In4S3 [P42/m] was studied in HSE06 hybrid DFT, where its calculated least direct gap equals 1.11 eV. BSCl [P6_3mc] was studied in r2SCAN+rVV10, where its calculated least direct gap equals 3.66 eV. PbWSiN4 [P6_3] was studied in r2SCAN meta-GGA, where its calculated least direct gap equals 2.78 eV. Within HSE06 hybrid DFT, CsMg6Al5Te14 [P1] is found to have a calculated least direct gap of 3.11 eV.